Simulation summary

[HSE] Mg3CaSiN4 (I41/a), substitutional Li on the Mg site, frac. coords [0.02, 0.09, 0.06], Wyckoff symbol 16f (remark: further charges may be stable): transition level above valence band (0/-1) = 0.58 eV, transition level below conduction band (0/-1) = 3.12 eV
[HSE] ordered Mg0.25Zn0.75Se (P-43m), substitutional Al on the Mg site: transition level above valence band (+1/0) = 2.61 eV, transition level below conduction band (+1/0) = 0.03 eV
[r²SCAN with HSE06 band edges] epsilon-Bi2O3, H at an interstitial site: transition level above valence band (+1/-1) = 2.73 eV, transition level below conduction band (+1/-1) = 0.54 eV
[HSE] LaAg3P2S8 (C2/c), Cl on S's site, site 8f at 0.14 0.25 0.31 (remark: further charges may be stable): transition level above valence band (+1/-1) = 1.54 eV, transition level below conduction band (+1/-1) = 1.49 eV
[HSE] GaAgGeS4 (I-4), S-site vacancy: transition level above valence band (+2/0) = 0.81 eV, transition level below conduction band (+2/0) = 2.26 eV, transition level above valence band (0/-1) = 2.06 eV, transition level below conduction band (0/-1) = 1.01 eV, transition level above valence band (-1/-2) = 2.54 eV, transition level below conduction band (-1/-2) = 0.53 eV
[HSE] Mg3Rb4H10 (Cmce), interstitial Mg (remark: further charges may be stable): transition level above valence band (+2/0) = 2.99 eV, transition level below conduction band (+2/0) = 1.47 eV
[HSE] argutite (GeO2), substitutional As on the Ge site paired with a Ge-site vacancy (remark: As_Ge–v_Ge(+1) can rearrange into a lower defect; the host may rearrange around As_Ge–v_Ge(+1); the host may rearrange around As_Ge–v_Ge(0); As_Ge–v_Ge can rearrange into a lower defect): transition level above valence band (+1/0) = 1.10 eV, transition level below conduction band (+1/0) = 2.64 eV
[HSE] Y2Se3 (Fddd), Ca on Y's site, site 16g at 0.12 0.12 0.38: transition level above valence band (0/-1) = 0.04 eV, transition level below conduction band (0/-1) = 2.03 eV
[HSE] Ca2SrTe3 (Immm), H at an interstitial site: transition level above valence band (+1/-1) = 1.10 eV, transition level below conduction band (+1/-1) = 1.22 eV
[r²SCAN with HSE06 band edges] BaSrO2 (R-3m), Li on Sr's site: transition level above valence band (0/-1) = 0.81 eV, transition level below conduction band (0/-1) = 3.19 eV
[r²SCAN] 4H-SiC, substitutional B on the C site paired with interstitial C (remark: B_C–C_i(+1) has rearranged away from the named sites): transition level above valence band (+1/-1) = 2.18 eV
[r²SCAN with HSE06 band edges] PbHgP14 (Pnma), H at an interstitial site: transition level above valence band (+1/-1) = 1.43 eV, transition level below conduction band (+1/-1) = 0.61 eV
[HSE] Zr3Ca2O8 (C2/m), O-site vacancy, Wyck. 4i, x/a = 0.4, y/b = 0, z/c = 0.57 (remark: further charges may be stable): transition level above valence band (+2/+1) = 3.60 eV, transition level below conduction band (+2/+1) = 1.79 eV, transition level above valence band (+1/0) = 4.47 eV, transition level below conduction band (+1/0) = 0.93 eV
[HSE] BN (F-43m), substitutional Si on the B site paired with a N-site vacancy: transition level above valence band (+2/+1) = 2.60 eV, transition level below conduction band (+2/+1) = 3.20 eV, transition level above valence band (+1/0) = 2.87 eV, transition level below conduction band (+1/0) = 2.93 eV, transition level above valence band (0/-1) = 3.97 eV, transition level below conduction band (0/-1) = 1.82 eV
[HSE] Si-I, Ge substitutional paired with Fe at an interstitial site: transition level above valence band (+1/0) = 0.76 eV, transition level below conduction band (+1/0) = 0.38 eV
[DD-RSH-CAM] Na2LiN3H6 (P42/m), interstitial Li: transition level above valence band (+1/0) = 6.17 eV, transition level below conduction band (+1/0) = 0.03 eV